r2SCAN gives an In atom (bonded to 6 O at 2.11 to 2.30 Å) in amorphous In2O3 (defect-free, quenched sample 3) (remark: such values missed their lab check, which had only other elements; a learned potential made the glass; the sign means little, as η is near 1) a ¹¹⁵In nuclear quadrupole coupling constant (C_Q) of -163 MHz and an asymmetry parameter η of the electric field gradient tensor of 0.94.
HSE06 gives substitutional Mg at the Hf site in an amorphous HfO2 stack between TiN(001) electrodes with 5.2 extra O/nm² (3.1 Å from the electrode's outer plane at interface 1, in the amorphous HfO2, at a site bonded to 1 N + 7 O, 8.6×10¹³ per cm²) (remark: one site in one model) a defect-to-electrode electron transfer (Bader charge analysis) of -0.72 and a q_B(Mg), the net Bader charge of 1.76 e.
ωB97M-V//r2SCAN+rVV10 predicts that the reaction OH* + nPrCOOH → C4H7O2* + H2O (nPrCOOH = butanoic acid) on a-Al2O3 slab with 7.2 surface OH per nm² (A = 1.11 nm² per cell) (remark: not checked against measurements; one patch of a glass that a learned potential made; other bonds change too; the slab has a lower form) has a ΔE, separated reactants → separated products of -0.82 eV and a desorption energy of the gaseous by-product of 0.25 eV.
PBEsol predicts that adsorbed Cl* on the (0001) facet of Ru (ruthenium metal) (space group P63/mmc) (close-packed A step with fourfold microfacet, stepped (01-19) without reconstruction (A and B steps alternate, average terrace width 10.5 Å), Cl* in a terrace-center fcc hollow, 3-fold coordinated by terrace Ru, 8.1 Å of step per Cl*) has a vertical distance above the unrelaxed terrace plane of 1.83 Å and a d_min(Cl-Ru) of 2.43 Å.
optB88-vdW//rev-vdW-DF2 predicts that the reaction Mo(NH3)* → Mo* + NH3* on Mo/N-terminated β-Mo2N(001) (remark: this method puts whole depositions too far uphill; the program warned about an electronic state) has an energy of reaction with all species adsorbed separately of 0.10 eV.
RPBE//rev-vdW-DF2 predicts that Ta(CH2)(CH3) on Si-terminated TaSi2(10-12) (remark: the same calculation in rev-vdW-DF2 missed its lab check) has an E_f [reference phases: Ta(s), CH4(g), H2(g)] of 1.48 eV.
LDA gives a parallel bilayer of boron phosphide on MoS2 midway between AbA Bc and AbA Ca stacking (registry given bottom first, anions in caps, strained to a shared lattice constant a) (remark: not checked against measurements) an energy relative to AbA Bc stacking of 30.09 meV per unit cell, a spacing of the atomic planes bounding the van der Waals gap of 3.369 Å and an electrostatic potential of the top vacuum region relative to the bottom one of 238.3 mV.
r2SCAN on r2SCAN+rVV10 geometries predicts that one H2 molecule in amorphous Al2SiO5 (at one cell's bottleneck, in a ring of 4 Al, 4 Si and 8 O atoms, centred 1.62 Å from the nearest atom of the undisturbed glass, closest contact H to O 1.94 Å) (remark: not checked against measurements; a learned potential made the glass) has a bottleneck energy of the easiest permeation path through the glass, relative to the permeant in vacuum of 1.38 eV and a migration energy E_m (deepest site to the peak of the lowest-barrier path across the glass) of 1.40 eV.
rev-vdW-DF2 gives chain-C6 adsorbed on Al/Ni-terminated NiAl(110) (chain-C6: a chain of bare carbon atoms) (remark: this method missed its lab check) a formation energy relative to CH4(g) and H2(g) of 11.66 eV.
RPBE on rescaled r2SCAN geometries predicts that a free-standing (110) nanofilm (thickness 0.85 nm) of IrAl (space group Pm-3m) (4 ML, T = 300 K, I ∥ [1-10]) (remark: not checked against measurements) has a ballistic-limit G/W of 6.32 G₀/nm, a conductance per unit cross-section in the ballistic limit of 0.571 ×10¹⁵ S/m², a Sharvin conductance per unit area relative to the bulk value of 1.78 and a bulk-normalized conductivity (CRTA, same τ as bulk) of 1.38.
a collision-limit estimate on ωB97M-V//PBE0-D3(BJ) gives the gas-phase reaction MnI(CO)5 → Mn(CO)5 + I (remark: not checked against measurements) an upper-limit estimate of log10(k_∞ / s⁻¹) at T = 200 °C of -7.3, an upper-limit estimate of log10(k_∞ / s⁻¹) at T = 300 °C of -3.1 and an upper-limit estimate of log10(k_∞ / s⁻¹) at T = 400 °C of -0.1.
r2SCAN gives a complex of added fluorine and a trivalent carbon center (back-bonded to three Si) near the interface in SiO2-covered polar-face 4H-SiC (distance from interface 2 1.0 Å, within 4H-SiC, (000-1) C-face in contact with SiO2) (remark: one site in one model; shallow levels aren't counted; a lower structure may be missing) an energetically favored charge state across the whole 4H-SiC bandgap of 0.00 e.